DFT results

Crystal & Space group & Case & Functional & Remark & Result \\
\hline
Ba4AsS3 & Pm-3m & +1.2% biaxial strain in the (111) plane & TASK & - & density of states within about 0.2 eV of the Fermi energy 0.564 states/eV per atom \\
Pt5CuP & P4/mmm & - & WC & - & density of states within about 0.2 eV of the Fermi energy 0.777 states/eV per atom \\
cesium osmium oxide (Cs₃OsO₄) & I4/mmm, No. 139 & - & TM & - & density of states within about 0.2 eV of the Fermi energy 0.655 states/eV per atom; spin polarisation near the Fermi level 99.97 %; largest on-site spin moment 0.623 Bohr magnetons \\
Ag9Pt & Pmmm & - & rev-vdW-DF2 & doubtful: the k-mesh, or the interpolation on it, may be too coarse & density of states within about 0.2 eV of the Fermi energy 0.316 states/eV per atom \\
Ni-Au-Sn compound Ni₂AuSn₄ & R3̄m, No. 166 & at 4 GPa & BLYP & - & density of states within about 0.2 eV of the Fermi energy 0.366 states/eV per atom \\
Mo-Os compound MoOs₃ & Pmmn, No. 59 & +0.75% biaxial strain in the (100) plane & r2SCAN+SOC & - & density of states within about 0.2 eV of the Fermi energy 0.750 states/eV per atom; total energy per atom referenced to zero strain 3.691 meV per atom; average in-plane stress (tensile positive) 5.370 GPa \\
radium nitride (RaN₂) & C2/c, No. 15 & +1.5% biaxial strain in the (010) plane & TASK & - & density of states within about 0.2 eV of the Fermi energy 0.610 states/eV per atom \\
iron indium nitride (Fe₇InN₂) & Fm3̄m, No. 225 & - & DFT-LDA & - & density of states within about 0.2 eV of the Fermi energy 1.110 states/eV per atom; spin polarisation near the Fermi level -17.04 %; largest on-site spin moment 2.930 Bohr magnetons \\
Ti2CuAl & P21/m & +2.4% uniaxial strain along [100] & r²SCAN & - & density of states within about 0.2 eV of the Fermi energy 0.719 states/eV per atom; total energy per atom referenced to zero strain 3.257 meV per atom; uniaxial stress σ (positive in tension) 2.644 GPa \\
Ta-V-Ir compound Ta₃VIr₂ & Fmm2, No. 42 & on the lattice of Ta3VCo2 & HISS & - & density of states within about 0.2 eV of the Fermi energy 0.363 states/eV per atom \\
cerium ruthenium aluminum carbide (Ce₂Ru₂Al₂C) & C2/m, No. 12 & -1.5% uniaxial strain along [100] & GGA-PBEsol & - & density of states within about 0.2 eV of the Fermi energy 1.749 states/eV per atom; spin polarisation near the Fermi level 46.23 %; largest on-site spin moment 0.364 Bohr magnetons; total energy per atom referenced to zero strain 0.696 meV per atom; uniaxial stress σ (positive in tension) -0.961 GPa \\
Ta2AlC & P63/mmc & at 15 GPa & HSEsol & - & density of states within about 0.2 eV of the Fermi energy 0.239 states/eV per atom \\